Simulation summary

According to HSE06, NaTi7V7O24(SO4) in P1 has a maximum local magnetic moment of 1.58 Bohr magnetons, a net magnetization of 0.22 T and an energy of the lowest non-ferromagnetic order relative to the ferromagnetic state of -3 meV per magnetic atom.